Computed values

| Crystal | Case | Method | Remark | Result |
|---|---|---|---|---|
| amorphous SiO2 | point defect Zn_{i}, average over sites, Fermi level at the valence band maximum (VBM), relative to hcp Zn metal | r²SCAN | the same calculation in HSE06 failed its lab check; a learned potential made the glass | formation energy (charge +2) -2.95 eV; formation energy (charge +1) -0.99 eV; formation energy (charge 0) 1.61 eV |
| amorphous Al2SiO5 | point defect C_{i}, mean of the individual site values | r²SCAN | the same calculation in HSE06 failed its lab check; a learned potential made the glass | transition level above valence band (+2/+1) 2.26 eV; transition level above valence band (+1/0) 1.72 eV; transition level above valence band (0/-1) 2.97 eV; transition level above valence band (-1/-2) 3.67 eV; transition level above valence band (+2/0) 1.99 eV; transition level above valence band (0/-2) 3.32 eV |